Calculated properties

Task: estimate the HISS result for oxygen vacancy (V_O) close to the interface between amorphous Al2O3 and amorphous InGa3Zn2O8 (z = 6.5 Å into a-InGa3Zn2O8 (z = 0 at interface 2), bonding neighbors: 1 Ga, 2 In, 1 Zn) (remark: one site in one model; the glass itself may hold the carrier; a nearby site is lower; a lower state of another sort isn't counted; not converged with the cell's size; a lower structure may be missing; the same calculation in HSE06 missed its lab check).
Answer: transition level above valence band of amorphous InGa3Zn2O8 (+2/0) 3.40 eV

Task: estimate the hybrid DFT (HSE06) result for an O vacancy near the interface of amorphous HfO2 on amorphous InGa3Zn2O8 (4.0 Å into the amorphous InGa3Zn2O8 from interface 2, at a site bonded to 1 Ga + 3 In) (remark: one site in one model; a metastable level; the glass itself may hold the carrier; the defect moves or rebonds away from this site; includes a wider rearrangement of the stack; not converged with the cell's size; this method missed its lab check).
Answer: transition level above valence band of amorphous InGa3Zn2O8 (+1/0) 2.61 eV, transition level below conduction band of amorphous InGa3Zn2O8 (+1/0) 0.25 eV, transition level above valence band of amorphous HfO2 (+1/0) 2.43 eV and transition level below conduction band of amorphous HfO2 (+1/0) 3.13 eV